Formula, Space group, System, Theory, Remark, Result, lab value
CoB, I41/amd, "(110) surface, 5.2 Å film", DFT (LDA), -, density of states within about 0.2 eV of the Fermi level 0.696 states/eV per atom, -
rhombohedral Al7P3As4, R3m, "point defect Ge_Al (site 2 of 7), 1 of 21 replaced", optB88-vdW, doubtful: it includes the strain energy of another functional's geometry, substitution energy 2.20 eV, -
monoclinic Li2NbO3(0 1 0) slab, C2/m, film thickness 4.4 Å, HSE12+SOC, -, calculated smallest direct gap 4.208 eV, -
monoclinic ordered In0.5Al0.5Se(0 0 1) slab, C2/c, film thickness 22.1 Å, DFT (LDA), doubtful: it includes the strain energy of another functional's geometry, surface energy 0.53 J/m2, -
hexagonal SrCuBi, P-6m2, "point defect Sb_Bi, 1 of 8 replaced", DFT-HSE06, -, density of states within about 0.4 eV of the Fermi level 0.140 states/eV per atom, -
trigonal RuNi3Cu2(11-20) slab, P3m1, film thickness 3.8 Å, DFT-HSE06, -, magnetic moment 0.72 μB/atom, -
tetragonal ScTi2Co3, P4/mmm, "point defect Au_Co (13-fold site), 1 of 12 replaced", DFT-PBEsol, -, density of states within about 0.4 eV of the Fermi level 0.934 states/eV per atom; spin polarisation near the Fermi level -0.09 %; net spin moment of the cell 0.208 μB; largest spin moment on one atom 0.310 μB, -
tetragonal YIrInGa4, P4/mmm, "point defect V_Ir×, 28-atom supercell", HSE12s, -, density of states within about 0.4 eV of the Fermi level 0.284 states/eV per atom, -
NbSiSe, P4/nmm, "sheet, 1 layer", rVV10, -, calculated band gap 0.00 eV, -
triclinic Ag2VAsO6, P-1, "point defect Nb_V, 1 of 4 replaced", DFT-HSE06, -, substitution energy -1.20 eV, -
MoNi3, P63/mmc, "(10-10) surface, 13.0 Å film", DFT-r2SCAN, -, density of states within about 0.2 eV of the Fermi level 0.851 states/eV per atom, -
ZrS2Br2, -, "point defect Cl_Br in a sheet, with 25% chlorine", r2SCAN+D3(BJ), doubtful: the result may have an error that comes from the set-up or the analysis, electron affinity 4.56 eV, -
monoclinic BaN6(0 1 0) slab, P2_1/m, film thickness 6.5 Å, MS1, doubtful: it includes the strain energy of another functional's geometry, surface energy 0.30 J/m2, -
trigonal Mn6CN2, P-31m, "point defect S_N, 1 of 6 replaced", r2SCAN+rVV10, -, substitution energy 1.24 eV, -
monoclinic SnGe5Te6, Cm, "point defect Sn_Te× (site 5 of 6), pure-element reservoirs, 36-atom supercell", DFT-PBEsol, -, formation energy 1.20 eV, -
monoclinic Ca2HfPbO6(0 1 0) slab, P2_1/c, film thickness 11.6 Å, DFT-r2SCAN, -, ionization potential 6.45 eV, -
monoclinic LiVF6, C2/m, "point defect v_F× (site 1 of 2), 32-atom supercell", DFT-HSE06, -, calculated widest gap near the Fermi level 2.435 eV; calculated gap between filled and empty levels 1.249 eV; net spin moment of the cell 1 μB; largest spin moment on one atom 0.950 μB, -
tetragonal UPAs(1 0 0) slab, P4/nmm, film thickness 7.6 Å, DFT-r2SCAN, doubtful, work function 4.27 eV, -
rhombohedral IrPd3Al4, R3, "point defect Si_Al (next to 6 Al, 2 Ir and 5 Pd), 1 of 16 replaced", OFR2, -, density of states within about 0.4 eV of the Fermi level 0.360 states/eV per atom, -
zinc-blende SiC, -, "point defect Cu_Si, 1 of 27 replaced", PET-OMat-S+D3(BJ) (machine-learned potential), -, substitution energy 5.28 eV, -
Y2ScAu2, P4/mbm, -, PET-OMAD-S (machine-learned potential), -, formation energy -0.71 eV/atom, -
stibnite Sb2S3, -, -, DFT-HSE06, -, calculated widest gap near the Fermi level 1.837 eV; calculated gap between filled and empty levels 1.837 eV, "band gap = 1.78 eV (298 K, direct)"
MgZrRhCu, F-43m, "neutral Cu-on-Mg antisite, 32-atom cell", SOGGA, -, density of states within about 0.4 eV of the Fermi level 0.734 states/eV per atom, -
tetragonal Ba2SrMg, P4/mmm, -, HSE03, -, density of states within about 0.4 eV of the Fermi level 1.118 states/eV per atom, -